PBEsol + Landauer transport run on the fcc Cu(111) / bcc Mo(001) junction, listed from the bottom up, matched at 9:5 surface cells, strained by up to 1.1%, each crystal's close-packed rows turned from the last one's by 16° (remark: the same calculation in r2SCAN missed its lab check; an idealized interface) finished: Sharvin-corrected specific resistance = 0.803 fΩ m², mean probability of electron backscattering into the lower Cu for incidence from that side = 45.4 %, mean electron reflectance for downward incidence from the upper Mo = 52.3 %, Landauer G/A = 0.6081 ×10¹⁵ S/m²
LAK + Landauer transport run on asymmetric 41.0° grain boundary (1 -11 7)/(3 -3 1) (Σ57) in fcc Ir (remark: the same calculation in r2SCAN missed its lab check) finished: Sharvin-corrected specific resistance = 0.658 fΩ m², average probability that an electron coming from the (1 -11 7) grain is reflected = 57.1 %, average probability that an electron coming from the (3 -3 1) grain is reflected = 56.1 %, Landauer G/A = 0.8601 ×10¹⁵ S/m²
LAK + Landauer transport run on the Σ11 (441)/(-2-25)[1-10] asymmetric tilt grain boundary in CsCl-type NiAl (remark: the same calculation in r2SCAN missed its lab check on pure metals' clean boundaries) finished: Sharvin-corrected specific resistance = 0.787 fΩ m², average probability that an electron coming from the (441) grain is reflected = 45.2 %, average probability that an electron coming from the (-2-25) grain is reflected = 44.5 %, Landauer G/A = 0.5700 ×10¹⁵ S/m²
r2SCAN + Landauer transport run on Σ9 (552)/(-1-12)[1-10] asymmetric tilt grain boundary in bcc Nb (remark: this method missed its lab check) finished: Sharvin-corrected specific resistance = 0.559 fΩ m², average probability that an electron coming from the (552) grain is reflected = 50.9 %, average probability that an electron coming from the (-1-12) grain is reflected = 51.4 %, Landauer G/A = 0.9152 ×10¹⁵ S/m²
r2SCAN + Landauer transport run on Ru(0001)/B/Ru(0001) sandwich (hcp Ru, 3.5 B atoms per nm²), stacking from bottom to top, close-packed rows parallel (remark: this method missed its lab check on sharp joins of pure metals; an idealized interface) finished: Sharvin-corrected specific resistance = 0.395 fΩ m², mean electron reflection probability = 40.1 %, Landauer G/A = 1.016 ×10¹⁵ S/m²
PBEsol + Landauer transport run on fcc-Cu(111)/hcp-Ru(0001)/fcc-Cu(111) with a 4-atomic-layer Ru film, stack listed bottom to top, 13:12:13 surface unit cells, maximum strain 1.8%, twist between close-packed rows of successive crystals 16° then 16°, leads aligned (remark: the same calculation in r2SCAN missed its lab check on sharp joins of pure metals; an idealized interface) finished: Sharvin-corrected specific resistance = 1.11 fΩ m², mean electron reflection probability = 55.3 %, Landauer G/A = 0.4970 ×10¹⁵ S/m²
LAK + Landauer transport run on Σ61 (11 1 0)[001] symmetric tilt grain boundary in bcc Mo (remark: the same calculation in r2SCAN missed its lab check) finished: Sharvin-corrected specific resistance = 0.339 fΩ m², mean electron reflection probability = 28.9 %, Landauer G/A = 0.8510 ×10¹⁵ S/m²
PBEsol + Landauer transport run on [110] asymmetric tilt GB, 12.7°, (-6 6 7)/(-7 7 5), in fcc Cu (remark: the same calculation in r2SCAN missed its lab check; a lower structure may exist; may depend on the cell's size; may not be converged) finished: Sharvin-corrected specific resistance = 0.136 fΩ m², average probability that an electron coming from the (-6 6 7) grain is reflected = 12.9 %, average probability that an electron coming from the (-7 7 5) grain is reflected = 13.4 %, Landauer G/A = 0.9684 ×10¹⁵ S/m²
PBEsol + SOC + Landauer transport run on symmetric tilt grain boundary (103)[010] of C11b-type WSi2 (remark: the same calculation in r2SCAN missed its lab check on pure metals' clean boundaries; sensitive to the cell, as the crystal has few channels) finished: Sharvin-corrected specific resistance = 6.36 fΩ m², mean electron reflection probability = 51.4 %, Landauer G/A = 0.08080 ×10¹⁵ S/m²
PBEsol + Landauer transport run on 34.3° [110] (-6 6 5)/(1 -1 -3) asymmetric tilt grain boundary in CsCl-type RuAl (remark: the same calculation in r2SCAN missed its lab check on pure metals' clean boundaries) finished: Sharvin-corrected specific resistance = 1.37 fΩ m², average probability that an electron coming from the (-6 6 5) grain is reflected = 65.7 %, average probability that an electron coming from the (1 -1 -3) grain is reflected = 64.5 %, Landauer G/A = 0.4752 ×10¹⁵ S/m²
LAK + Landauer transport run on aluminum in place of rhodium at an asymmetric 52.2° Σ75 (3 -4 0)/(2 -11 10) grain boundary in RhAl with the CsCl structure, lowest-energy configuration found, 3.01 antisites/nm² (remark: the same calculation in r2SCAN missed its lab check on pure metals' clean boundaries) finished: Sharvin-corrected specific resistance = 5.25 fΩ m², average probability that an electron coming from the (3 -4 0) grain is reflected = 68.2 %, average probability that an electron coming from the (2 -11 10) grain is reflected = 67.9 %, Landauer G/A = 0.1295 ×10¹⁵ S/m²
PBEsol + SOC + Landauer transport run on bcc W(110) / 4 atomic planes of bcc Ta(110) / hcp Ru(0001) junction, bottom-to-top order, 5:5:6 commensurate interface supercell (surface cells per layer), max. strain 2.7%, layer-to-layer twist of close-packed rows 0°, then 19° (remark: the same calculation in r2SCAN missed its lab check on sharp joins of pure metals; an idealized interface) finished: Sharvin-corrected specific resistance = 2.25 fΩ m², mean probability of electron backscattering into the lower W for incidence from that side = 57.2 %, mean electron reflectance for downward incidence from the upper Ru = 81.7 %, Landauer G/A = 0.3084 ×10¹⁵ S/m²